Computed values

Calculations on In2GaScN4 [Pm] (on the lattice of In2GaAlN4) with r2SCAN yield a directionally averaged hole effective mass (harmonic mean) of 0.488 m_0. With GW (G₀W₀@PBE), we obtain for Al₂PSb [P3m1, trigonal] (-1.5% uniaxial strain along [11-20]) a calculated min. direct gap of 1.005 eV. With PBEsol, we obtain for Ta2NbVC3 [R3m] (at 5 GPa) a length of lattice vector a of 3.062 Å, a unit-cell edge length c of 29.43 Å, a ρ_calc of 11.29 g/cm^3, a mean nearest-neighbor separation of 2.131 Å, a shortest center-to-vertex distance in the V coordination polyhedron of 2.017 Å and a first-shell V bond distance (max.) of 2.017 Å. Calculations on InF₃ [Pm-3m, cubic] with HSEsol yield a calculated min. direct gap of 6.338 eV. In the lab, InF3 (R-3c) shows a band gap of 8.2 eV. With bond-order (force field), we obtain for zinc-blende ZnTe (+1.6% biaxial strain in the (001) plane, other dimensions held) a strain-induced change in total energy of 5.176 meV per atom and an average in-plane normal stress (+ tensile, − compressive) of 1.784 GPa. Calculations on In₃Au₃Co₂ [P3m1, trigonal] (-1.5% uniaxial strain along [0001]) with LDA (remark: doubtful) yield a strain-induced change in total energy of 0.397 meV per atom. With PBE, we obtain for Fe₇Sc₄Ge₆ [Im-3m, cubic] a mean atomic volume of 15 Å^3/atom. With PBEsol, we obtain for NbTi3C2Si2 [Pmm2] a first-shell Si bond distance (max.) of 3.020 Å. With PBE, we obtain for Zr₂PbCaO₆ [I-42m, tetragonal] (on the lattice of SrPbZr2O6) (remark: doubtful) a me* of 0.49 m_0. With PW91, we obtain for Al₂CoFe [Fm-3m, cubic] (remark: doubtful) a N(E) within ~0.2 eV of EF of 0.768 states/eV per atom. Calculations on GdIr4In2Si4 [I-42m] with PBE+U yield a heat of formation of -0.7 eV/atom. With PBEsol, we obtain for CoIrSi₂ [P2₁, monoclinic] (-1% uniaxial strain along [100]) a length of lattice vector a of 4.516 Å, a lattice constant b of 4.608 Å, a unit-cell edge length c of 4.600 Å, a ρ_calc of 10.66 g/cm^3, a mean nearest-neighbor separation of 2.350 Å and a shortest center-to-vertex distance in the Co coordination polyhedron of 2.328 Å. With r2SCAN, we obtain for TaNbP2 [Imm2] (+4.5% uniaxial strain along [010]) a length of lattice vector a of 3.273 Å, a lattice constant b of 3.486 Å, a unit-cell edge length c of 11.29 Å, a ρ_calc of 8.656 g/cm^3, a mean nearest-neighbor separation of 2.540 Å and a shortest center-to-vertex distance in the P coordination polyhedron of 2.521 Å. With PBE, we obtain for V₃Hf [Pmmm, orthorhombic] (on the lattice of HfTi3) a mean nearest-neighbor separation of 2.603 Å and an average distance from the V site to its 12 nearest neighbors of 2.951 Å. With PBEsol, we obtain for CoNiSi2 [Pmm2] (-1.5% uniaxial strain along [001]) a N(E) within ~0.2 eV of EF of 0.404 states/eV per atom, a ⟨vF⟩ of 3.702 10⁵ m/s, a spin polarization P close to the Fermi level of -22.45 %, a maximum local spin moment of 0.274 μB, a strain-induced change in total energy of 2.860 meV per atom and a uniaxial normal stress (compression negative) of -5.494 GPa. With HSE06@PBE, we obtain for Sn₃GeO₈ [Cmmm, orthorhombic] a calculated min. direct gap of 2.297 eV. With revPBE, we obtain for TaNb2C3 [R32] (+3% uniaxial strain along [0001]) (remark: without LO-TO splitting) a top zone-centre optical mode of 490 1/cm. With r2SCAN+SOC, we obtain for BiSnSbSe₄ [R3m, rhombohedral] a N(E) within ~0.2 eV of EF of 0.362 states/eV per atom. Calculations on CrCoTa [P3m1, trigonal] with MACE-MPA-0 (machine-learned potential) yield an elastic stiffness c44 of 61.27 GPa, a Voigt-Reuss-Hill Poisson ratio ν_VRH of 0.360, an isotropic aggregate VP of 4.756 km s⁻¹, an aggregate shear-wave velocity VS of 2.226 km s⁻¹ and a Debye temperature from elastic constants of 312.3 K. With r2SCAN, we obtain for Cd₅S₃SeTe [Imm2, orthorhombic] a mean atomic volume of 28 Å^3/atom. With SevenNet-l3i5 (machine-learned potential), we obtain for W₂CdZnO₈ [P2, monoclinic] (+0.8% uniaxial strain along [100]) a strain-induced change in total energy of 0.280 meV per atom and a uniaxial normal stress (compression negative) of 0.911 GPa. Calculations on a sheet of TiSnS4 (on the lattice of HfSnS4) with PBEsol yield an ionization potential of 6.5 eV. Calculations on Cd₄As₂S [P3m1, trigonal] with PBE yield a mean atomic volume of 30 Å^3/atom. Calculations on Ga₅P₃As₂ [R3m, rhombohedral] with GFN1-xTB (tight binding) (remark: without LO-TO splitting) yield a top zone-centre optical mode of 335 1/cm. Calculations on 2H-CoAgO₂ [P6₃/mmc, hexagonal] (+0.75% biaxial strain in the (0001) plane) with r2SCAN yield a wavenumber of the lowest-lying optical phonon at the Brillouin zone centre (negative if imaginary) of 39.01 1/cm. Calculations on Pb₂Si₃Ge₅ [R3m, rhombohedral] with PET-MAD-S 1.6 (machine-learned potential) yield a B0 of 59 GPa. With PBE+U, we obtain for Rb4MnFe3F12 [Cmmm] a heat of formation of -2.9 eV/atom. Calculations on alpha-MoGe₂ (+3.6% uniaxial strain along [100]) with r2SCAN yield a N(E) within ~0.4 eV of EF of 0.144 states/eV per atom. Calculations on V₂YLaO₈ [I-4m2, tetragonal] with PET-MAD-S 1.6 (machine-learned potential) yield a mean atomic volume of 14 Å^3/atom. With PBE+D3(BJ), we obtain for PbSiC₂ [P3m1, trigonal] a heat of formation of 0.9 eV/atom. With PET-OMat-S (machine-learned potential), we obtain for NbRu₂TiO₈ [Cmmm, orthorhombic] a Hill-averaged shear modulus GH of 82.91 GPa, an isotropic Young's modulus in the Voigt–Reuss–Hill (VRH) scheme of 220.3 GPa, a Voigt-Reuss-Hill Poisson ratio ν_VRH of 0.329, an isotropic aggregate VP of 7.469 km s⁻¹, an aggregate shear-wave velocity VS of 3.775 km s⁻¹ and a Debye temperature from elastic constants of 563.1 K. Calculations on CeOSe [F-43m, cubic] with PBE+D3(BJ) yield a calculated bandgap of 0.9 eV.